{"compound": "Ba3Hf3Sb5P", "space_group": "Cm", "method": "r2SCAN+SOC", "remark": "doubtful: it includes the strain energy of another functional's geometry", "mixing enthalpy with respect to R-3m BaHfP2 and R-3m BaHfSb2 [meV/atom]": 16.91}